First-principles data

Crystal	Case	Method	Ru Hirshfeld charge (first reactant) [e]	R_H–N (reacting bond in reactant 2) [angstrom]	Mayer bond order of the reacting H-N bond in the second reactant
the gas-phase reaction Ru(C2H5)Cp(CO) + Si(NH2)(OSiH3)3 → RuH(NHSi(OSiH3)3)(C2H5)Cp(CO)	second reactant: a molecular model of an amino group on oxide; surface modeled: silicon oxynitride	ωB97X-D3(BJ)	0.29	1.01	0.93